Crystal, Space group, Method, Result
Sc₅Ti₃N₈, "R3̄m, No. 166", r²SCAN, "line resistivity at 8 nm linewidth and 300 K (square cross-section, r2SCAN with any spin-orbit coupling correction) 31.9 uOhm cm; τ_Drude (300 K, r2SCAN, SOC-corrected where applicable) 11.2 fs; r2SCAN Ziman electron-phonon resistivity at 77 K, SOC-corrected where applicable 0.78 uOhm cm; r²SCAN intraband plasma frequency with spin-orbit coupling correction, if any 5.25 eV; r2SCAN phonon-limited temperature coefficient of resistivity α at 300 K with any correction for spin-orbit coupling 0.491 % per K; resistivity anisotropy ρ_max/ρ_min 1.03"
TiGe, Pnma, r²SCAN, "line resistivity at 8 nm linewidth and 300 K (square cross-section, r2SCAN with any spin-orbit coupling correction) 72.0 uOhm cm; τ_Drude (300 K, r2SCAN, SOC-corrected where applicable) 42.3 fs; r2SCAN Ziman electron-phonon resistivity at 77 K, SOC-corrected where applicable 3.40 uOhm cm; r²SCAN intraband plasma frequency with spin-orbit coupling correction, if any 1.96 eV; relative temperature coefficient of the electron-phonon resistivity, d(ln ρ)/dT, at 300 K 0.386 % per K; resistivity along the most resistive direction divided by that along the least resistive (r²SCAN, any spin-orbit correction included) 1.11"
MAX-phase Zr₂InN, -, r²SCAN, "line resistivity at 8 nm linewidth and 300 K (square cross-section, r2SCAN with any spin-orbit coupling correction) 47.8 uOhm cm; τ_Drude (300 K, r2SCAN, SOC-corrected where applicable) 11.3 fs; r2SCAN Ziman electron-phonon resistivity at 77 K, SOC-corrected where applicable 3.95 uOhm cm; r²SCAN intraband plasma frequency with spin-orbit coupling correction, if any 3.74 eV; r2SCAN phonon-limited temperature coefficient of resistivity α at 300 K with any correction for spin-orbit coupling 0.393 % per K; resistivity along the most resistive direction divided by that along the least resistive (r²SCAN, any spin-orbit correction included) 1.14"
BaNiIn₂, "Cmcm, No. 63", r²SCAN, "line resistivity at 8 nm linewidth and 300 K (square cross-section, r2SCAN with any spin-orbit coupling correction) 42.0 uOhm cm; τ_Drude(300 K) 11.4 fs; r2SCAN Ziman electron-phonon resistivity at 77 K, SOC-corrected where applicable 6.85 uOhm cm; unscreened plasma frequency ω_p from the r²SCAN functional 3.59 eV; r2SCAN phonon-limited temperature coefficient of resistivity α at 300 K with any correction for spin-orbit coupling 0.345 % per K; resistivity along the most resistive direction divided by that along the least resistive (r²SCAN, any spin-orbit correction included) 2.06"
YC, C2/m, r²SCAN, "line resistivity at 8 nm linewidth and 300 K (square cross-section, r2SCAN with any spin-orbit coupling correction) 59.4 uOhm cm; τ_Drude (300 K, r2SCAN, SOC-corrected where applicable) 8.7 fs; r2SCAN Ziman electron-phonon resistivity at 77 K, SOC-corrected where applicable 8.14 uOhm cm; r²SCAN intraband plasma frequency with spin-orbit coupling correction, if any 3.05 eV; r2SCAN phonon-limited temperature coefficient of resistivity α at 300 K with any correction for spin-orbit coupling 0.405 % per K; resistivity anisotropy ρ_max/ρ_min 2.03"
LaRh₂B₂C, "I4/mmm, No. 139", r²SCAN, "line resistivity at 8 nm linewidth and 300 K (square cross-section, r2SCAN with any spin-orbit coupling correction) 28.4 uOhm cm; τ_Drude (300 K, r2SCAN, SOC-corrected where applicable) 15.6 fs; r2SCAN Ziman electron-phonon resistivity at 77 K, SOC-corrected where applicable 2.20 uOhm cm; unscreened plasma frequency ω_p from the r²SCAN functional 4.45 eV; r2SCAN phonon-limited temperature coefficient of resistivity α at 300 K with any correction for spin-orbit coupling 0.402 % per K; resistivity along the most resistive direction divided by that along the least resistive (r²SCAN, any spin-orbit correction included) 1.70"
NdPd₃Se₄, "Pm3̄n, No. 223", r²SCAN, "line resistivity at 8 nm linewidth and 300 K (square cross-section, r2SCAN with any spin-orbit coupling correction) 118.6 uOhm cm; τ_Drude(300 K) 9.2 fs; r2SCAN Ziman electron-phonon resistivity at 77 K, SOC-corrected where applicable 18.33 uOhm cm; unscreened plasma frequency ω_p from the r²SCAN functional 2.47 eV; r2SCAN phonon-limited temperature coefficient of resistivity α at 300 K with any correction for spin-orbit coupling 0.345 % per K; resistivity along the most resistive direction divided by that along the least resistive (r²SCAN, any spin-orbit correction included) 1.00"
ScTi₂N₃, "Immm, No. 71", r²SCAN, "line resistivity at 8 nm linewidth and 300 K (square cross-section, r2SCAN with any spin-orbit coupling correction) 25.2 uOhm cm; τ_Drude (300 K, r2SCAN, SOC-corrected where applicable) 7.0 fs; r2SCAN Ziman electron-phonon resistivity at 77 K, SOC-corrected where applicable 1.26 uOhm cm; r²SCAN intraband plasma frequency with spin-orbit coupling correction, if any 6.08 eV; relative temperature coefficient of the electron-phonon resistivity, d(ln ρ)/dT, at 300 K 0.454 % per K; resistivity along the most resistive direction divided by that along the least resistive (r²SCAN, any spin-orbit correction included) 1.31"
Li₂Cd₅, "C2/c, No. 15", r²SCAN, "line resistivity at 8 nm linewidth and 300 K (square cross-section, r2SCAN with any spin-orbit coupling correction) 26.6 uOhm cm; τ_Drude (300 K, r2SCAN, SOC-corrected where applicable) 11.1 fs; r2SCAN Ziman electron-phonon resistivity at 77 K, SOC-corrected where applicable 2.17 uOhm cm; r²SCAN intraband plasma frequency with spin-orbit coupling correction, if any 6.31 eV; r2SCAN phonon-limited temperature coefficient of resistivity α at 300 K with any correction for spin-orbit coupling 0.353 % per K; resistivity anisotropy ρ_max/ρ_min 1.20"
Ag₅Zn₄, "I4/mmm, No. 139", r²SCAN, "line resistivity at 8 nm linewidth and 300 K (square cross-section, r2SCAN with any spin-orbit coupling correction) 15.0 uOhm cm; τ_Drude (300 K, r2SCAN, SOC-corrected where applicable) 10.0 fs; r2SCAN Ziman electron-phonon resistivity at 77 K, SOC-corrected where applicable 1.33 uOhm cm; r²SCAN intraband plasma frequency with spin-orbit coupling correction, if any 8.81 eV; r2SCAN phonon-limited temperature coefficient of resistivity α at 300 K with any correction for spin-orbit coupling 0.344 % per K; resistivity anisotropy ρ_max/ρ_min 1.07"
NaCl-type scandium monosulfide, -, r²SCAN, "line resistivity at 8 nm linewidth and 300 K (square cross-section, r2SCAN with any spin-orbit coupling correction) 38.2 uOhm cm; τ_Drude (300 K, r2SCAN, SOC-corrected where applicable) 3.4 fs; r2SCAN Ziman electron-phonon resistivity at 77 K, SOC-corrected where applicable 5.37 uOhm cm; r²SCAN intraband plasma frequency with spin-orbit coupling correction, if any 6.70 eV; relative temperature coefficient of the electron-phonon resistivity, d(ln ρ)/dT, at 300 K 0.358 % per K; resistivity along the most resistive direction divided by that along the least resistive (r²SCAN, any spin-orbit correction included) 1.00"
rhodium germanide, "Pnma, No. 62", r²SCAN, "line resistivity at 8 nm linewidth and 300 K (square cross-section, r2SCAN with any spin-orbit coupling correction) 25.6 uOhm cm; τ_Drude (300 K, r2SCAN, SOC-corrected where applicable) 6.8 fs; electron-phonon resistivity at 77 K in the Ziman approximation 7.95 uOhm cm; r²SCAN intraband plasma frequency with spin-orbit coupling correction, if any 4.18 eV; r2SCAN phonon-limited temperature coefficient of resistivity α at 300 K with any correction for spin-orbit coupling 0.351 % per K; resistivity along the most resistive direction divided by that along the least resistive (r²SCAN, any spin-orbit correction included) 5.31"
Zr3BN, Cmcm, r²SCAN, "line resistivity at 8 nm linewidth and 300 K (square cross-section, r2SCAN with any spin-orbit coupling correction) 67.1 uOhm cm; τ_Drude (300 K, r2SCAN, SOC-corrected where applicable) 8.4 fs; r2SCAN Ziman electron-phonon resistivity at 77 K, SOC-corrected where applicable 6.72 uOhm cm; r²SCAN intraband plasma frequency with spin-orbit coupling correction, if any 3.12 eV; r2SCAN phonon-limited temperature coefficient of resistivity α at 300 K with any correction for spin-orbit coupling 0.401 % per K; resistivity along the most resistive direction divided by that along the least resistive (r²SCAN, any spin-orbit correction included) 1.59"
MgTi₃N₄, "Cmmm, No. 65", r²SCAN, "line resistivity at 8 nm linewidth and 300 K (square cross-section, r2SCAN with any spin-orbit coupling correction) 36.3 uOhm cm; τ_Drude (300 K, r2SCAN, SOC-corrected where applicable) 6.4 fs; r2SCAN Ziman electron-phonon resistivity at 77 K, SOC-corrected where applicable 2.54 uOhm cm; r²SCAN intraband plasma frequency with spin-orbit coupling correction, if any 5.11 eV; r2SCAN phonon-limited temperature coefficient of resistivity α at 300 K with any correction for spin-orbit coupling 0.439 % per K; resistivity along the most resistive direction divided by that along the least resistive (r²SCAN, any spin-orbit correction included) 1.02"
TcAl, P4/nmm, r²SCAN, "line resistivity at 8 nm linewidth and 300 K (square cross-section, r2SCAN with any spin-orbit coupling correction) 69.5 uOhm cm; τ_Drude (300 K, r2SCAN, SOC-corrected where applicable) 54.8 fs; r2SCAN Ziman electron-phonon resistivity at 77 K, SOC-corrected where applicable 2.84 uOhm cm; unscreened plasma frequency ω_p from the r²SCAN functional 1.93 eV; r2SCAN phonon-limited temperature coefficient of resistivity α at 300 K with any correction for spin-orbit coupling 0.389 % per K; resistivity along the most resistive direction divided by that along the least resistive (r²SCAN, any spin-orbit correction included) 1.81"
Sc₅SiSe₅, "C2/m, No. 12", r²SCAN, "line resistivity at 8 nm linewidth and 300 K (square cross-section, r2SCAN with any spin-orbit coupling correction) 44.4 uOhm cm; τ_Drude (300 K, r2SCAN, SOC-corrected where applicable) 21.9 fs; r2SCAN Ziman electron-phonon resistivity at 77 K, SOC-corrected where applicable 3.17 uOhm cm; r²SCAN intraband plasma frequency with spin-orbit coupling correction, if any 2.83 eV; r2SCAN phonon-limited temperature coefficient of resistivity α at 300 K with any correction for spin-orbit coupling 0.386 % per K; resistivity along the most resistive direction divided by that along the least resistive (r²SCAN, any spin-orbit correction included) 1.32"